DFT results

Within r2SCAN, LaTi2Pt2 in I4/mmm is found to have a ΔH$_{f}$ of -0.96 eV per atom.